First-principles data

Sn<sub>5</sub>Mg<sub>3</sub> (P4/mmm)
functional: r²SCAN
mean atomic volume: 24.5 Å^3/atom

CuLuO<sub>3</sub> (Pnma)
functional: r²SCAN
electron occupation of the 2p subshell per oxygen atom: 4.9
occupied O 2p band center relative to the valence band maximum: -2.72 eV

Co<sub>6</sub>Fe (R-3m)
functional: r²SCAN
shortest Co–Co bond length: 2.40 Å
shortest Fe–Co bond length: 2.43 Å

Zr<sub>3</sub>PdS<sub>6</sub> (R-3)
functional: r²SCAN
electron occupation of the 4d subshell per palladium atom: 9.1
occupied Pd 4d band centre relative to E<sub>F</sub>: -2.41 eV
electron occupation of the 4d subshell per zirconium atom: 2.7
electron occupation of the 3p subshell per sulfur atom: 4.6
occupied S 3p band centre relative to E<sub>F</sub>: -3.88 eV

Zr<sub>3</sub>O (P6<sub>3</sub>22)
functional: r²SCAN
average Bader volume of Zr: 20.5 Å³
average Bader volume of O: 10.3 Å³

AlK<sub>3</sub>Se<sub>3</sub> (P2<sub>1</sub>/c)
functional: r2SCAN+rVV10
average QTAIM charge of K: 0.80 e
average QTAIM charge of Al: 2.21 e
average QTAIM charge of Se: -1.54 e

Cd4Be3Si3O12Te (P-43n)
functional: r²SCAN
density of states effective mass for electrons: 0.38 m_e
effective density of states in the conduction band at 300 K: 5.8e+18 per cm³
energy offset of the second conduction band from the first: 1.97 eV
hole effective mass m<sub>p</sub>*: 9.5 m_e
density-of-states mass m<sub>d</sub>* for holes: 24 m_e
valence-band effective DOS at 300 K: 3e+21 per cm³

C<sub>8</sub>H<sub>8</sub>N<sub>2</sub>Se (P2<sub>1</sub>/c)
functional: r2SCAN+rVV10
effective mass of electrons: 6.20 m_e